DFT results

Formula; Case; Functional; Remark; Favored charge state with the Fermi energy at the 4H-SiC VBM [e]; Stable charge state at the CBM of 4H-SiC [e]
C vacancy with N in place of Si beside it near the interface of SiO2 on the polar faces of 4H-SiC; 3.8 Å from the SiO2/4H-SiC(0001) Si-face interface (interface 1), on the 4H-SiC side; TASK; "one site in one model; shallow levels aren't counted; the defect moves or rebonds away from this site; includes a wider rearrangement of the stack; a broken-symmetry spin state"; 0.00; -3